Calculated properties

CsKAl6O4N4 (P-421m) was studied in r2SCAN+rVV10, where its formation energy equals -2.13 eV atom⁻¹.